compound; space group; case; theory; remark; result
Zn5Cu4Ba2; C2/m; -; GGA-PBEsol; -; "electronic density of states near the Fermi level (within about 0.4 eV) 0.455 states/eV per atom; shear modulus (VRH average) 22.27 GPa; Hill-averaged Young's modulus 58.74 GPa; Voigt-Reuss-Hill Poisson ratio ν_VRH 0.319; isotropic aggregate V_P 3.561 km s⁻¹; v_t (polycrystal) 1.837 km s⁻¹"
W3Mo3Al2; R32; -; HISS; -; electronic density of states near the Fermi level (within about 0.4 eV) 0.308 states/eV per atom
IrCo2Al4; Cmmm; -; SCAN; -; electronic density of states near the Fermi level (within about 0.4 eV) 0.424 states/eV per atom
TiHf2Te6; P-3m1; neutral V_Te defect (site 1 of 3), 36 atoms/cell; r²SCAN+D3(BJ); -; electronic density of states near the Fermi level (within about 0.4 eV) 0.390 states/eV per atom
Al4AgNiCo2; Cmmm; neutral Al_Ni defect, 32 atoms/cell; HSE03; -; electronic density of states near the Fermi level (within about 0.4 eV) 0.337 states/eV per atom
Pt3Sn2S3Se7; P3m1; neutral Pt_i defect, 45 atoms/cell; LDA; doubtful: the cells may differ in a second way, such as a distortion that only some of them made, so their differences needn't come from the stated change; electronic density of states near the Fermi level (within about 0.4 eV) 0.221 states/eV per atom
Ag2Pd5Te; I4mm; -; r²SCAN+D3(BJ)-ATM+SOC; -; electronic density of states near the Fermi level (within about 0.4 eV) 0.426 states/eV per atom
V2Sn2SSe7; Cm; P substituting for Se (site 5 of 7), 14.3% P; r²SCAN+D3(BJ); -; "electronic density of states near the Fermi level (within about 0.4 eV) 0.488 states/eV per atom; spin polarisation near the Fermi level 42.19 %; total spin moment per cell 2.499 μB; max. atomic spin moment m_s 1.659 μB"
Al4AuRu3; Pmmm; Ge_Al defect (next to 6 Al and 8 Ru), 1/16 substitution; r²SCAN+SOC; -; electronic density of states near the Fermi level (within about 0.4 eV) 0.189 states/eV per atom
Ba2IrPtGe; P4/nmm; -; TM; -; electronic density of states near the Fermi level (within about 0.4 eV) 0.431 states/eV per atom
NiPtCo2Fe6; P4mm; -; optPBE-vdW; -; "electronic density of states near the Fermi level (within about 0.4 eV) 0.932 states/eV per atom; spin polarisation near the Fermi level -44.78 %; max. atomic spin moment m_s 2.813 μB"
stannite-type copper manganese tin selenide; -; Pb_Sn defect, 1/4 substitution; r²SCAN+rVV10; -; "electronic density of states near the Fermi level (within about 0.4 eV) 0.210 states/eV per atom; spin polarisation near the Fermi level 36.51 %; total spin moment per cell 19.11 μB; max. atomic spin moment m_s 4.370 μB"
LuWO4; P2/c; Ta substituting for W, 1 in 4; r²SCAN; -; electronic density of states near the Fermi level (within about 0.4 eV) 0.339 states/eV per atom
RhRuNbSc; F-43m; -; vdW-DF2; -; electronic density of states near the Fermi level (within about 0.4 eV) 0.826 states/eV per atom
ytterbium dialuminide (YbAl2); Fd-3m; Si_Al defect, 1/16 substitution; r²SCAN; doubtful; electronic density of states near the Fermi level (within about 0.4 eV) 3.108 states/eV per atom
La4Te2SeS; P2/m; I_Se defect, 1/4 substitution; HSE06; doubtful: the average over energy may be far from the value at the Fermi level itself, and can even change the other way; electronic density of states near the Fermi level (within about 0.4 eV) 0.405 states/eV per atom
WNbB; P2_1/m; -; vdW-DF-cx; -; electronic density of states near the Fermi level (within about 0.4 eV) 0.316 states/eV per atom
SnAl5Ca2Sr3; P-6m2; neutral V_Ca defect, 33 atoms/cell; HSE06; -; electronic density of states near the Fermi level (within about 0.4 eV) 0.385 states/eV per atom
AuPd17Mg9Ca9Si18; R3m; -; BEEF-vdW; -; electronic density of states near the Fermi level (within about 0.4 eV) 0.415 states/eV per atom
Al9NiMo2; P1; neutral Mo_Al defect (site 5 of 5), 36 atoms/cell; HSE06; -; electronic density of states near the Fermi level (within about 0.4 eV) 0.331 states/eV per atom
In2Ag3Sb2; P-1; -; MS0; doubtful: the cells may differ in a second way, such as a distortion that only some of them made, so their differences needn't come from the stated change; electronic density of states near the Fermi level (within about 0.4 eV) 0.340 states/eV per atom
MAX-phase GaTi2N; -; Co_Ga defect, 1/8 substitution; r²SCAN; -; electronic density of states near the Fermi level (within about 0.4 eV) 0.432 states/eV per atom
W2Ta6Ca6N15Cl; R3m; -; LDA; -; electronic density of states near the Fermi level (within about 0.4 eV) 0.381 states/eV per atom
AlPd6Mo; P4/mmm; neutral V_Pd defect (next to 4 Al and 8 Pd), 32 atoms/cell; r²SCAN; -; "electronic density of states near the Fermi level (within about 0.4 eV) 0.555 states/eV per atom; spin polarisation near the Fermi level 37.39 %; total spin moment per cell 4.895 μB; max. atomic spin moment m_s 1.038 μB"